First-principles data

C16H6Cl2N4 in P21/c, at 1 GPa by r²SCAN (remark: doubtful: the cell may not be fully relaxed) -> hole eff. mass (directional harmonic avg.) 2.464 mₑ
Al5Sb3Se3 in Pmm2, +2.4% [010] uniaxial strain by HLE17 -> hole eff. mass (directional harmonic avg.) 0.328 mₑ
CAuClSe in Cmcm by r2SCAN+D3(BJ) -> hole eff. mass (directional harmonic avg.) 1.109 mₑ
Ag2O3 in Fdd2, +2% biaxial strain in the (100) plane, other dimensions held by GGA-PBEsol -> hole eff. mass (directional harmonic avg.) 3.069 mₑ, E_strained − E_unstrained 5.701 meV atom⁻¹, average in-plane stress (tensile positive) 3.981 GPa